Computed values

[r2SCAN] Ag2Ga2TeS3 (C2), (101) facet: surface energy per unit area = 0.41 J m-2
[r²SCAN+rVV10] γ-In2Se3 (P61), (10-10) facet: surface energy per unit area = 0.49 J m-2
[r2SCAN] Nb2RhB2 (P4/mnc), (110) facet: surface energy per unit area = 2.76 J m-2
[r2SCAN] RbBePO4 (Pna21), (100) facet: surface energy per unit area = 0.55 J m-2
[r²SCAN+rVV10] TlPbF3 (Pnma), (001) facet: surface energy per unit area = 0.06 J m-2
[r2SCAN] RuAl3 (I4/mmm), (103) facet: surface energy per unit area = 1.41 J m-2
[r2SCAN] Zn2GeSiAs4 (I-4), (100) surface: surface energy per unit area = 0.84 J m-2
[r2SCAN] Cr3Tc2C4 (P63/mmc), (20-29) facet, without spin polarization: surface energy per unit area = 3.40 J m-2
[r2SCAN] HfTaAl6 (I4mm), (114) facet: surface energy per unit area = 1.38 J m-2
[r2SCAN] KHg2AlTe4 (P3121), (0001) facet (remark: may be polar): surface energy per unit area = 0.28 J m-2
[r²SCAN+rVV10] HfF4 (I4/mmm), (105) surface: surface energy per unit area = 0.37 J m-2
[r2SCAN] Sc3SnB (Pm-3m), (310) facet: surface energy per unit area = 1.69 J m-2